{"formula": "orthorhombic TiNa2O3", "sg": "Imm2", "xc": "r²SCAN", "crystallographic density Dx [g/cm^3]": 3.383, "average nearest-neighbor distance [Å]": 2.008, "length of lattice vector a [Å]": 2.946, "unit-cell parameter b [Å]": 9.684, "c [Å]": 4.881, "average distance from the Na site to its 6 nearest neighbors [Å]": 2.380, "experiment": "TiNa2O3 (phase not stated): density 3.19 g/cm³"}
{"formula": "monoclinic AgCuIn2", "sg": "Pm", "xc": "PBEsol", "crystallographic density Dx [g/cm^3]": 8.774, "average nearest-neighbor distance [Å]": 2.758, "lattice parameter β (conventional cell) [deg]": 101.0, "average distance from the Ag site to its 13 nearest neighbors [Å]": 2.932}
{"formula": "cubic WKCs2F6", "sg": "Fm-3m", "xc": "r²SCAN", "crystallographic density Dx [g/cm^3]": 5.168, "average nearest-neighbor distance [Å]": 2.344, "length of lattice vector a [Å]": 9.184, "average distance from the K site to its 6 nearest neighbors [Å]": 2.536}
{"formula": "Hf2Pb", "sg": "I4/mcm", "xc": "r²SCAN", "crystallographic density Dx [g/cm^3]": 13.57, "average nearest-neighbor distance [Å]": 2.886, "length of lattice vector a [Å]": 6.935, "c [Å]": 5.743, "average distance from the Pb site to its 10 nearest neighbors [Å]": 2.985}
{"formula": "trigonal Zn2MgSe3", "sg": "P3m1", "xc": "PBEsol", "crystallographic density Dx [g/cm^3]": 4.591, "average nearest-neighbor distance [Å]": 2.460, "length of lattice vector a [Å]": 4.050, "c [Å]": 9.982, "average distance from the Se site to its 4 nearest neighbors [Å]": 2.486}
{"formula": "BaIrCoB2", "sg": "I-4m2", "xc": "r²SCAN", "crystallographic density Dx [g/cm^3]": 8.272, "average nearest-neighbor distance [Å]": 2.315, "average nearest-neighbor distance around Co (CN = 4) [Å]": 2.044}
{"formula": "tetragonal SnZr2HfO8", "sg": "P-42m", "xc": "r²SCAN", "crystallographic density Dx [g/cm^3]": 7.524, "average nearest-neighbor distance [Å]": 2.061, "length of lattice vector a [Å]": 5.120, "c [Å]": 5.116, "average distance from the Sn site to its 4 nearest neighbors [Å]": 1.971}
{"formula": "LaCu5F8", "sg": "I-4m2", "xc": "HSE06", "crystallographic density Dx [g/cm^3]": 4.598, "average nearest-neighbor distance [Å]": 1.895, "c [Å]": 6.516, "average distance from the Cu site to its 4 nearest neighbors [Å]": 2.296}
{"formula": "tetragonal AlAgO2", "sg": "I-42d", "xc": "HSE06", "crystallographic density Dx [g/cm^3]": 5.434, "average nearest-neighbor distance [Å]": 1.923, "length of lattice vector a [Å]": 4.988, "c [Å]": 8.195, "average distance from the Ag site to its 4 nearest neighbors [Å]": 2.409}
{"formula": "tetragonal Ni2RuSi3", "sg": "P4/mmm", "xc": "r²SCAN", "crystallographic density Dx [g/cm^3]": 7.321, "average nearest-neighbor distance [Å]": 2.445, "length of lattice vector a [Å]": 2.907, "c [Å]": 8.123, "average distance from the Si site to its 14 nearest neighbors [Å]": 2.625}
{"formula": "BaZrAs2O8", "sg": "P-3", "xc": "HSE06", "crystallographic density Dx [g/cm^3]": 4.322, "average nearest-neighbor distance [Å]": 1.819, "length of lattice vector a [Å]": 5.425, "average distance from the Zr site to its 6 nearest neighbors [Å]": 2.066}
{"formula": "L12 Ti3Al", "sg": "Pm-3m", "xc": "r²SCAN", "crystallographic density Dx [g/cm^3]": 4.291, "average nearest-neighbor distance [Å]": 2.858, "length of lattice vector a [Å]": 4.042, "average distance from the Al site to its 12 nearest neighbors [Å]": 2.858, "experiment": "Ti3Al (α2, P63/mmc): density 4.28 g/cm³"}